hybrid DFT (HSE06) run on As dangling bond (backed by two Ga) with added SH near the interface of Al2O3 on As-terminated GaAs(001), 0.7 Å into the GaAs from interface 1, the upper As-terminated (001) face of GaAs against Al2O3 (remark: one site in one model; the site was built around H, so may be tight; a lower structure may be missing; the passivant doesn't stay bonded at the defect; the defect moves or rebonds away from this site; not checked against measurements) finished: passivation reaction energy (negative if exothermic) exchanging atoms with orthorhombic S8 and H2 molecules (Fermi level at mid-gap of GaAs) = -0.76 eV, energy of passivation by H2S with release of 1/2 H2 (exothermic if negative), Fermi level at mid-gap of GaAs = -0.34 eV